Within r²SCAN+rVV10, K2PaSe3 in C2/m is found to have a minimum Pa–Se interatomic distance of 2.89 Å and a minimum K–Se interatomic distance of 3.15 Å.